Calculated properties

| Compound | Symmetry | Method | Modulus of elasticity in shear [GPa] | Young's modulus of elasticity [GPa] |
|---|---|---|---|---|
| Si₂O₃Br₂ | R3 | r2SCAN | 14 | 37 |